Y3AuAl3Ge2 (P31m, trigonal), strontium incorporated on the yttrium sublattice, 1 in 9; r2SCAN; substitution energy: 0.90 eV